Task: estimate the r²SCAN result for Sr3Pd4Zn4 (space group Immm).
Answer: absorption of a small sphere in water (400 to 700 nm) 29 μm²/μm³ and absorption of a small sphere in water (700 to 1350 nm) 6.4 μm²/μm³